Compound; Space group; Case; Functional; Remark; Ionization potential (IP) [eV]; experiment
ordered Cd0.5Zn0.5GeO3; No. 15; (001) surface plane, slab thickness = 5.3 Å; DFT (PBEsol); -; 7.00; -
V3PO7; R3m; (11-20) surface, 12.0 Å film; HISS; -; 6.71; -
ordered In0.25Ga0.75Se0.75S0.25; -; Ga_In^× center in a sheet, 32-atom host supercell; HSEsol; -; 6.43; -
RaAgPoF; No. 129; (101) surface plane, slab thickness = 8.4 Å; HSE06 hybrid DFT; -; 2.89; -
Pt3TiTeSe7; No. 8; two-dimensional crystal, 1-layer; HSE06+D3(BJ); doubtful; 5.84; -
KCaAs; No. 129; (100) surface plane, slab thickness = 5.1 Å; DFT (PBEsol); -; 2.50; -
rocksalt PbTe; No. 225; (110) surface plane, slab thickness = 9.1 Å; r2SCAN meta-GGA; -; 4.93; PbTe (Fm-3m): ionisation energy 5 eV (photoemission threshold)
Rb2Cu2HfTe4; C2/m; (010) surface, 8.3 Å film; DFT (PBEsol); -; 3.88; -